Compound; Space group; System; Method; Energy of formation [eV]
CaPtCuGa2; I-4m2; neutral Cu vacancy, 25-atom cell, from the pure elements; r2SCAN meta-GGA; 0.22
IrGa2; P-62m; neutral Ga vacancy (12-fold site), 27-atom cell, Ga-rich; DFT (PBEsol); 1.35